First-principles data

PSc3Te in P-1 was studied in HSE, where its density of states within about 0.4 eV of the Fermi energy equals 0.570 states/eV per atom.

A neutral missing gallium atom (9-fold site) in Co2Ga4Hf3 in P3 (27 atoms per supercell) was studied in HSE, where its density of states within about 0.4 eV of the Fermi energy equals 0.350 states/eV per atom.

Mo7Nb in R-3m was studied in vdW-DF-C09, where its density of states within about 0.4 eV of the Fermi energy equals 0.565 states/eV per atom.

Neutral lanthanum on the gallium site in Cu3GaLa2 in Fmmm (36 atoms per supercell) was studied in vdW-DF2, where its density of states within about 0.4 eV of the Fermi energy equals 0.887 states/eV per atom.